Computed values

[HSE06 on r2SCAN geometries] amorphous gallium zinc oxide with an atomic Ga:Zn ratio of 1:1, Zn atom (bonded to 4 O; 3.97 Å from the defect) at an O vacancy holding two H (charge +2; as one H on metal and a hydroxyl; the missing O was bonded to 2 Ga and 1 Zn; nearest metals Zn at 1.7 Å, Ga at 1.8 Å, Ga at 3.0 Å, Ga at 3.1 Å and Ga at 3.6 Å) (remark: such values missed their lab check; a learned potential made the glass; includes a lasting rearrangement of the glass): ⁶⁷Zn quadrupolar coupling constant C_Q = 15.9 MHz
[LAK on r2SCAN geometries] amorphous indium zinc oxide with an atomic In:Zn ratio of 1:5, Zn atom (bonded to 4 O; to 3 O without the defect; 2.37 Å from the defect) at interstitial H (charge -1; as a hydroxyl; nearest metals Zn at 2.2 Å, Zn at 2.3 Å, Zn at 2.4 Å, Zn at 2.4 Å and Zn at 2.5 Å) (remark: such values missed their lab check; a learned potential made the glass; metals trap two of the electrons, and in HSE06 such forms are almost never as stable as charge +1; includes a lasting rearrangement of the glass): ⁶⁷Zn quadrupolar coupling constant C_Q = 30.4 MHz
[LAK on r2SCAN geometries] amorphous gallium zinc oxide with an atomic Ga:Zn ratio of 1:2, Zn atom (bonded to 4 O; 3.77 Å from the defect) at an O vacancy with one H 4.0 Å away (charge -1; as H on metal; the missing O was bonded to 1 Ga and 2 Zn; the metals nearest to the vacant site are Zn at 1.4 Å, Zn at 1.7 Å, Ga at 2.1 Å, Ga at 3.1 Å and Zn at 3.2 Å) (remark: such values missed their lab check; a learned potential made the glass; metals trap two of the electrons, and in HSE06 such forms are almost never as stable as charge +1): ⁶⁷Zn quadrupolar coupling constant C_Q = 15.3 MHz
[r2SCAN with semicore states] amorphous In-Ga-Zn oxide (In:Ga:Zn = 2:1:3), Zn atom (bonded to 4 O at 1.97 to 2.06 Å), defect-free, quenched sample 4 (remark: such values missed their lab check; a learned potential made the glass): ⁶⁷Zn quadrupolar coupling constant C_Q = -11.2 MHz